DFT results

[r2SCAN meta-GGA] orthorhombic NbPtPd4 in Cmmm, (100) face, thickness t = 5.9 Å: density of states within about 0.2 eV of the Fermi energy = 0.764 states/eV per atom
[HSE06 hybrid DFT] Ga6P2As3Sb in Cm: cell length a = 6.931 angstrom, b = 12.00 angstrom, cell length c = 6.599 angstrom, theoretical density = 5.002 g cm⁻³, mean NN distance = 2.422 angstrom, lattice angle β of the conventional cell = 90.00 °
[SOGGA] Y3Ge2Si2 in P-1: density of states within about 0.4 eV of the Fermi energy = 0.425 states/eV per atom
[HSE06 hybrid DFT] Ti2In in I4/mmm, Ag substituting for In, 1 in 9: ΔE_sub = 0.34 eV
[DFT (PBEsol)] In3Ga2PSb4 in R3m, (11-20) surface, 4.4 Å film: surface energy σ = 0.34 J/m²
[DFT (PBEsol)] tetragonal UAsS in P4/nmm, (001) face, thickness t = 7.9 Å: net spin moment = 0.79 Bohr magnetons per atom
[r²SCAN+D3(BJ)-ATM] Sc2O2ClBr in Pmm2: mean atomic volume = 19.4 A^3/atom
[HSE06 hybrid DFT] Hf2Zr2CN in Cmmm, (100) surface, 15.1 Å film (remark: doubtful: it includes the strain energy of another functional's geometry): surface energy σ = 2.21 J/m²
[SevenNet-l3i5 (machine-learned potential)] orthorhombic Hf3Zr6N in Cmc21, C replacing N, site fraction 1/4: ΔE_sub = 1.70 eV
[HSE06 hybrid DFT] orthorhombic Ir6Rh6TiAl3 in Fmm2: density of states within about 0.4 eV of the Fermi energy = 0.584 states/eV per atom, mixing enthalpy with respect to Pmmm Ir3Rh3Al2 and Pmmm Ir3Rh3Ti2 = -13.77 meV/atom
[HSE06 hybrid DFT] rhombohedral Fe4CoGe2 in R-3m, neutral Co on the Fe site (next to 3 Co, 7 Fe and 4 Ge), 28-atom supercell: max. atomic spin moment m_s = 3.035 μ_B
[HSE06 hybrid DFT] hexagonal MgLa3AlS7 in P63, Se replacing S (site 3 of 3), site fraction 1/14: computed maximum gap around the Fermi energy = 3.398 eV, computed electronic gap between occupied and empty levels = 3.398 eV
[r²SCAN+D3(BJ)+SOC] tetragonal Sr2Au3Zn4Sn in P-4m2, neutral Zn vacancy (site 2 of 3), relative to the pure elements, supercell of 30 atoms (remark: doubtful: it includes the strain energy of another functional's geometry): energy of formation = 1.03 eV
[r2SCAN meta-GGA] monoclinic SrCaPtCuAl4 in Pm: avg. distance from Ca to its 15 NNs = 3.414 angstrom
[r2SCAN meta-GGA] rhombohedral Sc2InS in R-3m, (11-20) face, thickness t = 5.3 Å: mean NN distance = 2.635 angstrom, slab thickness between the outermost nuclei = 3.931 angstrom, shortest nearest-neighbor distance = 2.479 angstrom
[r²SCAN+D4] Zn3STe2 in P63mc, neutral S vacancy, 36-atom cell, from the pure elements (remark: doubtful: it includes the strain energy of another functional's geometry): energy of formation = 3.57 eV
[DFT (PBEsol)] cubic Ir2ZnAl in Fm-3m, (110) face, thickness t = 10.6 Å: surface energy σ = 2.36 J/m²
[DFT (PBEsol)] ordered SnS1.5Te0.5, 2D form: computed maximum gap around the Fermi energy = 0.555 eV, computed electronic gap between occupied and empty levels = 0.555 eV
[PET-OMat-S (machine-learned potential)] tetragonal Rh2CuAl3 in P4/mmm: lowest zone-centre optic mode frequency (negative when imaginary) = 104.2 1/cm
[DFT (PBEsol)] monoclinic Zr2TiRuN4 in P21/m, (010) face, thickness t = 4.8 Å: density of states within about 0.2 eV of the Fermi energy = 0.476 states/eV per atom
[r2SCAN meta-GGA] permingeatite (Cu3SbSe4), Pb replacing Cu (site 2 of 2), Pb doping level: 16.7%: cell length c = 11.01 angstrom, mean dopant-site bond length (CN = 4) = 2.898 angstrom, ΔV_atom/V_atom = 7.706 %
[HSEsol] tetragonal BaSr2Sc2O6 in I4/mmm: computed bandgap energy = 3.28 eV
[r²SCAN+D3(BJ)] MgRhF6 in R-3, Sb substituting for Rh, 1 in 4: ΔE_sub = -4.73 eV
[PBEsol+DMFT] tetragonal TiAgAl2 in P4/mmm: largest persistent d-electron local moment in the paramagnet = 0.221 μ_B, largest instantaneous d-electron local moment = 1.630 μ_B